Computed values

Formula, Space group, Theory, Result
cubic MgCuAuIn, #216, r2SCAN, Cu 3d projected DOS at the Fermi level (states/eV per Cu atom) 0.055; Au 5d projected DOS at the Fermi level (states/eV per Au atom) 0.059; In 5s projected DOS at the Fermi level (states/eV per In atom) 0.064; In 5p projected DOS at the Fermi level (states/eV per In atom) 0.40
hexagonal Nb₄AuGeC₂, #187, r2SCAN, Nb 4d projected DOS at the Fermi level (states/eV per Nb atom) 0.82; Au 5d projected DOS at the Fermi level (states/eV per Au atom) 0.24; Ge 4s projected DOS at the Fermi level (states/eV per Ge atom) 0.098; Ge 4p projected DOS at the Fermi level (states/eV per Ge atom) 0.54; C 2p projected DOS at the Fermi level (states/eV per C atom) 0.19